DFT results

With PBE0-D3(BJ), we obtain for the gas-phase reaction Sc(OSiMe3)3 → Sc(OSiMe3)2 + OSiMe3 (remark: not checked against measurements) a bond strength as the dissociation enthalpy at T = 298 K of 531.9 kJ mol⁻¹ and a ΔS of reaction at T = 298 K and p = 1 bar of 156 J/(mol K).
With PBE0-D3(BJ), we obtain for the gas-phase reaction AlH3 → AlH2 + H (remark: not checked against measurements) a bond strength as the dissociation enthalpy at T = 298 K of 333.3 kJ mol⁻¹ and a ΔS of reaction at T = 298 K and p = 1 bar of 121 J/(mol K).
With ωB97M-V//PBE0-D3(BJ), we obtain for the gas-phase reaction SeH(tBu) → SeH + tBu a bond strength as the dissociation enthalpy at T = 298 K of 245.6 kJ mol⁻¹, a reaction Gibbs energy, ΔrG, at T = 298 K and p = 1 bar of 196 kJ mol⁻¹, a reaction Gibbs energy, ΔrG, at T = 500 K and p = 1 bar of 162 kJ mol⁻¹ and a reaction Gibbs energy, ΔrG, at T = 700 K and p = 1 bar of 129 kJ mol⁻¹.
With ωB97M-V//PBE0-D3(BJ), we obtain for the gas-phase reaction SrH2 → SrH + H (remark: not checked against measurements) a bond strength as the dissociation enthalpy at T = 298 K of 247.5 kJ mol⁻¹, a reaction Gibbs energy, ΔrG, at T = 298 K and p = 1 bar of 220 kJ mol⁻¹, a reaction Gibbs energy, ΔrG, at T = 500 K and p = 1 bar of 200 kJ mol⁻¹ and a reaction Gibbs energy, ΔrG, at T = 700 K and p = 1 bar of 181 kJ mol⁻¹.
Calculations on the gas-phase reaction Mo(NtBu)2(NEt2)2 → Mo(NtBu)2(NEt2) + NEt2 with ωB97M-V//PBE0-D3(BJ) (remark: not checked against measurements) yield a bond strength as the dissociation enthalpy at T = 298 K of 305.8 kJ mol⁻¹, a reaction Gibbs energy, ΔrG, at T = 298 K and p = 1 bar of 240 kJ mol⁻¹, a reaction Gibbs energy, ΔrG, at T = 500 K and p = 1 bar of 194 kJ mol⁻¹ and a reaction Gibbs energy, ΔrG, at T = 700 K and p = 1 bar of 148 kJ mol⁻¹.
With ωB97M(2)//PBE0-D3(BJ), we obtain for the gas-phase reaction W(O)Me4 → W(O)Me3 + Me a bond strength as the dissociation enthalpy at T = 298 K of 196.8 kJ mol⁻¹.
With ωB97M-V//PBE0-D3(BJ), we obtain for the gas-phase reaction HfCl4(NH3) → HfCl4 + NH3 (remark: not checked against measurements) a bond strength as the dissociation enthalpy at T = 298 K of 96.1 kJ mol⁻¹, a reaction Gibbs energy, ΔrG, at T = 298 K and p = 1 bar of 56 kJ mol⁻¹, a reaction Gibbs energy, ΔrG, at T = 500 K and p = 1 bar of 29 kJ mol⁻¹ and a reaction Gibbs energy, ΔrG, at T = 700 K and p = 1 bar of 2 kJ mol⁻¹.
Calculations on the gas-phase reaction Sn(iPr)Cl3 → SnCl3 + iPr with PBE0-D3(BJ) yield a bond strength as the dissociation enthalpy at T = 298 K of 247.7 kJ mol⁻¹ and a ΔS of reaction at T = 298 K and p = 1 bar of 190 J/(mol K).